First-principles data

crystal & symmetry & system & theory & valence band maximum below the vacuum level [eV] \\
\hline
TlCO₂H(001) surface & #52 & 11.7 Å thin film & WC & 6.21 \\